## intermediate in the aqueous oxidation of the Si-Ge bond of SiH2(OH)-GeH3 (a cluster model of SiGe) by HO2⁻, 3 further explicit waters, etchant at 1 mol/L, multistep oxidation; at this point: adduct
ωB97M-V/SMD//B3LYP-D4 results
Si-Ge Wiberg bond order (bond to the leaving group): 0.90
intrinsic atomic orbital charge on the central Si: 0.93 e
intrinsic atomic orbital charge on the leaving Ge: 0.10 e

## amorphous Ga-Zn-O with Ga:Zn = 1:1, O atom (bonded to 1 Ga and 3 Zn at 1.89 to 2.13 Å), defect-free, melt-quenched sample 1
HSE06 on r2SCAN geometries results
remark: such values missed their lab check; a learned potential made the glass
quadrupole coupling C_Q of ¹⁷O: -2.51 MHz

## CuAl (C2/m), Cu on Al's site paired with one Al vacancy, cell with β = 125°
PBEsol results
remark: the same calculation in r2SCAN missed its lab check on diffusion in compounds; its lowest form is Cu vacancy plus 2 × Cu on Al's site
effective formation energy (stoichiometric crystal at 300 °C): 1.26 eV

## bond cleavage in isolated Nb(NH2)2⁻ giving Nb(NH2) + NH2⁻
ωB97M-V//ωB97X-D3(BJ) results
remark: not checked against measurements
dissociation energy at 0 K: 3.80 eV

## fifth transition state in the aqueous oxidation of the Ge-Si bond of GeH(OH)2-SiH3 (a cluster model of SiGe) by H2O2, 3 further explicit waters, etchant at 1 mol/L, multistep oxidation; at this point: Ge-O forms, O-O breaks and 3 H transfers
B3LYP-D4/C-PCM results
Ge-Si distance (bond to the leaving group): 4.527 Å
magnitude of the imaginary frequency: 496 cm-1
Ge-O distance (forming bond): 2.505 Å
angle between the forming bond and the bond to the leaving group: 60 degrees

## a free-standing (-111) film of 2 cation layers cut from monoclinic (P21/c) ZrO2, with 4 × (O replaced by 2 F) on each face per 44 Å² cell
one-shot HSE06 on r2SCAN+rVV10 orbitals and geometries results
remark: not checked against measurements; it may have no barrier to the lower form; only metastable
surface energy (mean of both faces, relative to the crystal and free HF and H2O at 0 K): -0.89 J/m2
energy relative to the bulk monoclinic (P21/c) phase and free HF and H2O at 0 K: -612.9 meV per cation
energy change from the bare film (per O replaced by 2 F, taking up HF and giving off H2O, negative if favorable): -1.317 eV
change in ionisation energy from the bare film (from the bulk band edge, mean of both faces): 2.77 eV

## an O vacancy holding one H in amorphous In-Sn-Zn oxide (In:Sn:Zn = 3:1:2), mean over sites
HSE06 results
remark: a learned potential made the glass; not checked against measurements; leaves out levels buried in the valence band, so may be too shallow; some of its traps are shallow in r2SCAN, and may ionise in a larger cell
filled Kohn-Sham defect level relative to the conduction band minimum (charge -1): -0.46 eV

## amorphous HfO2 with 6.7 OH per 100 Å² of surface, reaction O-[C4H12NSi]* + HfCpCl3 → O-Hf(C5H5)Cl2* + [C4H12NSi]Cl (HfCpCl3 = trichloro(cyclopentadienyl)hafnium) at a full inhibitor layer of bis(dimethylamino)dimethylsilane (bound by SiMe2(NMe2)2 + H* → SiC4H12N* + C2H7N; 1.7 per nm²), surface cell area 1.19 nm², p = 10 Pa
transition-state theory on HSE06-D3(BJ)//r2SCAN+rVV10 results
remark: not checked against measurements; an unconfirmed saddle; one patch of a glass that a learned potential made; with estimated vibrations
log10 of the net rate per site in s⁻¹, ignoring competing reactions (150 °C): -18.4
log10 of the net rate per site in s⁻¹, ignoring competing reactions (250 °C): -15.3
log10 of the net rate per site in s⁻¹, ignoring competing reactions (350 °C): -13.1

## wz-Al0.75Sc0.25N with a cation-site La concentration of 16.7%, film orientation (0001), -3% biaxial strain, Al28Sc12La8N48 simulation cell, one quasi-random structure
r²SCAN results
remark: not checked against measurements
longitudinal sound speed along c at open circuit: 7.95 km/s

## cyclo[CH(SiH3)CHCHCHCH]* on Si-terminated Mo3Si(110)
rev-vdW-DF2 results
remark: this method missed its lab check on binding energies
harmonic free energy of adsorption at 10 Pa (200 °C): -0.57 eV
harmonic free energy of adsorption at 10 Pa (300 °C): -0.25 eV
harmonic free energy of adsorption at 10 Pa (400 °C): 0.05 eV

## α-cristobalite SiO2(101) surface with 4.9 single silanol groups/nm², reaction O-SiH3* + NH2 → O-SiH2* + NH3 (hydrogen abstraction by a radical; following O-H* + SiH3(NiPr2) → O-SiH3* + HNiPr2; the grafted Si is bonded to one O of the surface), simulation box cross-sectional area: 1.63 nm2
HSE06-D3(BJ)//r2SCAN+rVV10 results
remark: not checked against measurements; depends by tenths of an eV on whether the radical is hydrogen-bonded; depends on whether the radical takes a hydrogen bond
activation barrier (from the adsorbed state): 0.22 eV
transition-state energy (relative to the separated reactants): -0.25 eV
reverse barrier (from the adsorbed products): 1.16 eV
overall barrier (largest rise from any state to a later one, desorption included): 0.58 eV

## P21/c monoclinic phase of HfO2 with Sn dopants occupying 37.5% of cation sites, 0 GPa, Hf20Sn12O64 quasirandom supercell, single configuration
r2SCAN+rVV10 results
remark: the monoclinic phase is strongly distorted
mean Bader charge of Sn: 2.60 e
mean Bader charge of Hf: 2.74 e
mean Bader charge of O: -1.34 e

## dissociation of adsorbed AlHF2 into AlF2* and H* on Al-terminated Al3Ti(110)
harmonic transition-state theory on optB88-vdW//rev-vdW-DF2 results
remark: the same calculation in rev-vdW-DF2 missed its lab check on barriers
log10 of the forward rate constant in s⁻¹ (200 °C): 9.3
log10 of the forward rate constant in s⁻¹ (300 °C): 10.1
log10 of the forward rate constant in s⁻¹ (400 °C): 10.6
log10 of the backward rate constant in s⁻¹ (300 °C, per site at unit coverages): 10.8
log10 of the reaction probability per collision from the gas (300 °C): 0.0

## SiH3(NiPr2) on θ-TaN(0001) with a full NH layer in place of the next N layer, molecularly adsorbed at 1.12 per nm²
vdW-DF2 results
remark: not checked against measurements; an idealized termination
adsorption energy (negative if bound): -0.58 eV

## dititanium nitride (Ti2N) (P42/mnm, No. 136), W diffusion by exchange with a vacancy, on the Ti sublattice, in a pair with one Ti vacancy
optB86b-vdW on r2SCAN geometries results
remark: not checked against measurements
solute-vacancy binding energy (positive if they attract): 0.28 eV

## single gas-phase pair of neutral S and Os atoms, lowest-energy state found, μ > 0 for Os(δ+) polarity
scalar-relativistic r2SCAN results
dipole moment (1.3 Å apart): -0.56 D
dipole moment (1.4 Å apart): -0.26 D
dipole moment (1.5 Å apart): -0.07 D
dipole moment (1.6 Å apart): 0.11 D
dipole moment (1.8 Å apart): 1.08 D
dipole moment (2 Å apart): 2.48 D

## bare (100) face of TiN, (2,4-dimethylpentadienyl)(ethylcyclopentadienyl)ruthenium adsorbed on a full inhibitor layer of aniline (bound by aniline → C6H6N* + ½ H2; 4.5 per nm²), 1.78 nm² of surface per supercell
r2SCAN+rVV10 results
remark: its electronic state is in doubt
shortest distance from the molecule's Ru to an inhibitor's H: 2.91 Å
height of the precursor's Ru above the undisturbed layer's top heavy atom: 3.6 Å
net Bader charge of the adsorbed molecule: 0.01 e

## PF3 adsorbate on the Co/Si-terminated CoSi(100) facet
detailed balance with unit sticking on rev-vdW-DF2 results
remark: this method missed its lab check on binding energies
log10 of the desorption rate constant in s⁻¹ (200 °C): -2.2
log10 of the desorption rate constant in s⁻¹ (300 °C): 1.0
log10 of the desorption rate constant in s⁻¹ (400 °C): 3.3

## iridium cluster containing 2 atoms, supported on rhodium(111), adsorbed without reacting with the surface
r2SCAN+rVV10 results
remark: this method missed its lab check; the slab's magnetism may be an artefact
energy of the heaped or upright form less the flat-lying form: 2.10 eV

## La–Ti co-doped polar o-phase HfO2 (Pca2_1) with La on 12.5% and Ti on 6.25% of cation sites, compensated by vacancies on 3.12% of O sites, 0 GPa, Hf26La4Ti2O62 quasirandom supercell, single configuration
HSE06 results
remark: not checked against measurements; the polar phase is strongly distorted; uncertain, as one strain is very soft
Hill bulk modulus: 162 GPa
Hill shear modulus: 65 GPa

## outward H diffusion at Ru(0001), surface coverage of 15.7 H atoms per nm², 9 per supercell, most weakly adsorbed atom going from its most favorable site no deeper than 2.15 Å to its most favorable surface site, the rest left on the surface
r2SCAN+rVV10 on rescaled rev-vdW-DF2 geometries results
remark: not checked against measurements
overall barrier (without zero-point energy): 0.07 eV

## single gas-phase pair of neutral Zn and Hg atoms, lowest electronic state found, relative to the separated-atom limit
scalar-relativistic Hartree-Fock results
remark: not checked against measurements
interaction energy (1.4 Å apart): 35.99 eV
interaction energy (1.5 Å apart): 24.01 eV
interaction energy (1.6 Å apart): 16.29 eV
interaction energy (1.8 Å apart): 7.709 eV
interaction energy (2 Å apart): 3.845 eV
interaction energy (2.2 Å apart): 2.060 eV

## decomposition of chemisorbed or physisorbed Hf(NH)I4 to surface-bound Hf(NH)I3 and I on Hf/N-terminated HfN(100)
RPBE//rev-vdW-DF2 results
remark: this method puts whole depositions too far uphill; the program warned about an electronic state
reaction energy (each species adsorbed separately): -0.89 eV

## surface-bound OSiO on aluminum-terminated θ-CuAl2(001)
rev-vdW-DF2 results
remark: the surface itself rearranges
net Bader charge on the adsorbate: -2.45 e
work function change on adsorption (one adsorbate per 1.46 nm²): 0.19 eV
highest harmonic wavenumber of the adsorbate: 650 cm-1

## amorphous Ga-Zn-O with Ga:Zn = 5:1, O atom (bonded to 3 Ga at 1.80 to 2.09 Å), defect-free, melt-quenched sample 2
HSE06 on r2SCAN geometries results
remark: such values missed their lab check; a learned potential made the glass
quadrupole coupling C_Q of ¹⁷O: 6.23 MHz

## amorphous Ga-Zn-O with Ga:Zn = 2:1, O vacancy (charge +1; the missing O was bonded to 3 Ga; nearest metals Ga at 1.5 Å, Ga at 2.0 Å, Ga at 2.9 Å, Zn at 3.4 Å and Ga at 3.5 Å)
r²SCAN results
remark: not checked against measurements; a learned potential made the glass; this form is never the stable one in HSE06
standard deviation of the whole ESR pattern from In, Ga and H hyperfine splittings: 57.1 mT
standard deviation of the whole ESR pattern from In, Ga and H hyperfine splittings (without the nucleus that adds most): 37.9 mT
participation ratio of the spin (as a share of a cell of about 170 atoms): 0.048

## dissociation of adsorbed AlHCl into adsorbed AlCl and H on Co(0001)
harmonic transition-state theory on RPBE//rev-vdW-DF2 results
remark: the saddle is mainly another motion than the bond's breaking
log10 of the forward rate constant in s⁻¹ (200 °C): 12.5
log10 of the forward rate constant in s⁻¹ (300 °C): 12.6
log10 of the forward rate constant in s⁻¹ (400 °C): 12.6
log10 of the backward rate constant in s⁻¹ (300 °C, per site at unit coverages): 4.2

## EtSH adsorbed on diamond(100)-(2×1), with one H on each dimer atom, molecularly adsorbed at 0.99 per nm²
r2SCAN+rVV10 results
shortest nonbonded distance from adsorbate S to surface H: 2.90 Å

## gas-phase reaction e + Co(CO)2(NO)(OH2) → CO⁺ + Co(CO)(NO)(OH2) + 2e
B2GP-PLYP-D3(BJ)//ωB97X-D3(BJ) results
remark: not checked against measurements
thermochemical threshold energy at 0 K: 15.55 eV

## 2H-tungsten(IV) selenide (P63/mmc, No. 194), C on the W site, under the most favourable growth conditions for the dopant, Δμ_C = 0 eV and Δμ_W = -1.83 eV relative to the elemental phases
r2SCAN+rVV10 with HSE06 band edges results
remark: the defect may not keep this charge in a larger cell; an unsure finite-size correction; not checked against measurements
formation energy with Fermi level at valence band top (charge -4): 10.95 eV

## H-passivated Si(001)-(2×1) with rebonded SB step edges, reaction BH3(g) + H* → BH2* + H2(g) (exchange with a surface group; the two bonds swap partners) at a surface Si atom that is rebonded to a step, slab model with a 4.73 nm² lateral cell
HSE06-D3(BJ)//r2SCAN+rVV10 results
remark: not checked against measurements
adsorption energy before reaction (negative if bound): -0.90 eV

## bare (110) face of NiAl, N atom (bonded to 2 H and N) of intact adsorbed N2H4, at a coverage of 1.08/nm²
RPBE ΔSCF on r2SCAN+rVV10 geometries results
remark: its lab check passed, but had no case like this
core-level N 1s binding energy (from the Fermi level, calibrated to one measured line): 399.78 eV